{"formula": "rhombohedral CdCl2", "sg": "R-3m", "xc": "PBE", "effective mass of electrons [m₀]": 0.37}